DFT results

W2C(010) [Pbcn] on a Zr(10-10) [P63/mmc] substrate | r2SCAN+rVV10 | W_sep: 5.41 J m-2 | closest atomic contact across the interface: 2.14 Å | Φ(W2C) − Φ(Zr): 0.882 eV
ordered Zr0.625Ti0.375N (R-3m) | r2SCAN meta-GGA | volume: 11.1 Å3/atom